Computed values

With EAM (force field), we obtain for B2 W0.5Mo0.5 (space group Pm-3m, #221) a relative energy vs. the Cmm2 polymorph of 13.82 meV per atom.
With r²SCAN, we obtain for cubic MoRe (space group Pm-3m, #221) (remark: doubtful: it includes the strain energy of another functional's geometry) a relative energy vs. the Cmm2 polymorph of -25.64 meV per atom.
Calculations on WMn (space group R-3m) with PET-OMat-S (machine-learned potential) (remark: not the ground state) yield a relative energy vs. the Cmm2 polymorph of 220.1 meV per atom.